DFT results

InScAg2Se4 (I-4) by r²SCAN+rVV10 => average Bader charge of Ag 0.34 e, average Bader charge of Sc 1.76 e, average Bader charge of In 1.16 e, average Bader charge of Se -0.90 e
La6Si2PBr3 (C2/m) by r²SCAN+rVV10 => average Bader charge of La 1.44 e, average Bader charge of Si -2.01 e, average Bader charge of P -1.91 e, average Bader charge of Br -0.91 e
SnPtTe4 (P2/m) by r²SCAN+rVV10 => average Bader charge of Pt -0.39 e, average Bader charge of Sn 0.81 e, average Bader charge of Te -0.10 e
KSbTe2S6 (R3) by r²SCAN+rVV10 => average Bader charge of K 0.85 e, average Bader charge of Sb 1.32 e, average Bader charge of Te 1.24 e, average Bader charge of S -0.78 e
Ni5Se6O16H2Cl4 (C2/c) by r²SCAN+U => average Bader charge of Ni 1.35 e, average Bader charge of H 0.64 e, average Bader charge of Se 2.10 e, average Bader charge of Cl -0.65 e, average Bader charge of O -1.13 e
CoNiGa3 (P2/m) by r2SCAN => average Bader charge of Co -0.41 e, average Bader charge of Ni -0.41 e, average Bader charge of Ga 0.27 e
RhGe2 (I4/mcm) by r2SCAN => average Bader charge of Rh -0.56 e, average Bader charge of Ge 0.28 e
Sr4SbBr5 (Immm) by r²SCAN+rVV10 => average Bader charge of Sr 1.53 e, average Bader charge of Sb -1.95 e, average Bader charge of Br -0.83 e
Mo2CaSi2C (P4/mmm) by r2SCAN => average Bader charge of Ca 1.41 e, average Bader charge of Mo 0.63 e, average Bader charge of Si -0.60 e, average Bader charge of C -1.47 e
C30H24O4P2 (P-1) by r²SCAN+rVV10 => average Bader charge of C -0.09 e, average Bader charge of H 0.08 e, average Bader charge of P 3.43 e, average Bader charge of O -1.46 e
GeNbP3O12 (R3c) by r2SCAN => average Bader charge of Ge 2.76 e, average Bader charge of Nb 3.04 e, average Bader charge of P 3.93 e, average Bader charge of O -1.47 e
Na2ZrSn3Se6 (C2/m) by r²SCAN+rVV10 => average Bader charge of Na 0.85 e, average Bader charge of Zr 2.00 e, average Bader charge of Sn 0.98 e, average Bader charge of Se -1.11 e